Crystal	Space group	Method	Result
CsSb₂	C2/m, monoclinic	r²SCAN+rVV10	electron density of states mass 0.90 m_e; effective density of conduction states at 300 K 2.1e+19 per cm³; distance to the next conduction band 0.42 eV; hole mass 0.37 m_e; hole density of states mass 1.9 m_e; effective density of valence states at 300 K 6.5e+19 per cm³
Ag(NH₃)I	P2₁/m, monoclinic	r²SCAN+rVV10	electron density of states mass 0.33 m_e; effective density of conduction states at 300 K 4.8e+18 per cm³; distance to the next conduction band 1.41 eV; hole mass 1.5 m_e; hole density of states mass 4.2 m_e; effective density of valence states at 300 K 2.2e+20 per cm³
BiC₃N₃H₆S₆	P1̄, triclinic	r²SCAN+rVV10	electron density of states mass 2.9 m_e; effective density of conduction states at 300 K 1.2e+20 per cm³; distance to the next conduction band 0.01 eV; hole mass 5.4 m_e; hole density of states mass 6.2 m_e; effective density of valence states at 300 K 3.8e+20 per cm³
Rb₄Ce₃PuSe₈	R3̄m, rhombohedral	r²SCAN+rVV10	electron density of states mass 9.1 m_e; effective density of conduction states at 300 K 6.8e+20 per cm³; distance to the next conduction band of its spin 0.00 eV; distance to the conduction bottom of the other spin 0.63 eV; hole density of states mass 22 m_e; effective density of valence states at 300 K 2.6e+21 per cm³
Sr₂CoSi₂O₇	P4̄2₁m, tetragonal	r²SCAN+U	electron density of states mass 0.46 m_e; effective density of conduction states at 300 K 7.8e+18 per cm³; distance to the next conduction band of its spin 0.38 eV; hole mass 19 m_e; hole density of states mass 13 m_e; effective density of valence states at 300 K 1.1e+21 per cm³
C₁₆H₁₀Br₂F₄N₂	P1̄, triclinic	r²SCAN+rVV10	electron density of states mass 6.6 m_e; effective density of conduction states at 300 K 4.2e+20 per cm³; distance to the next conduction band 0.01 eV; hole mass 2.4 m_e; hole density of states mass 4.3 m_e; effective density of valence states at 300 K 2.3e+20 per cm³
SrSiTeO₆	P3̄1c, trigonal	r2SCAN meta-GGA	electron density of states mass 0.60 m_e; effective density of conduction states at 300 K 1.2e+19 per cm³; distance to the next conduction band 0.31 eV; hole mass 8.0 m_e; hole density of states mass 20 m_e; effective density of valence states at 300 K 2.2e+21 per cm³
Ag2Al2TeS3	C2	r2SCAN meta-GGA	electron density of states mass 0.23 m_e; effective density of conduction states at 300 K 2.8e+18 per cm³; distance to the next conduction band 0.95 eV; hole mass 2.6 m_e; hole density of states mass 8.6 m_e; effective density of valence states at 300 K 6.3e+20 per cm³
Pb₂MgUO₆	P2₁/c, monoclinic	r2SCAN meta-GGA	electron density of states mass 16 m_e; effective density of conduction states at 300 K 1.6e+21 per cm³; distance to the next conduction band 0.00 eV; hole mass 0.77 m_e; hole density of states mass 1.4 m_e; effective density of valence states at 300 K 4.3e+19 per cm³
Cs4Fe2O5	C2/c	r²SCAN+U	electron density of states mass 1.3 m_e; effective density of conduction states at 300 K 3.6e+19 per cm³; distance to the next conduction band of its spin 0.13 eV; hole mass 15 m_e; hole density of states mass 12 m_e; effective density of valence states at 300 K 9.9e+20 per cm³
CsCu2I3	Cmcm	r²SCAN+rVV10	electron density of states mass 0.32 m_e; effective density of conduction states at 300 K 4.6e+18 per cm³; distance to the next conduction band 0.38 eV; hole mass 1.4 m_e; hole density of states mass 1.3 m_e; effective density of valence states at 300 K 3.8e+19 per cm³
SrErInCl₆	P3̄1c, trigonal	r²SCAN+rVV10	electron density of states mass 3.5 m_e; effective density of conduction states at 300 K 1.6e+20 per cm³; distance to the next conduction band 0.07 eV; hole mass 1.0 m_e; hole density of states mass 0.99 m_e; effective density of valence states at 300 K 2.5e+19 per cm³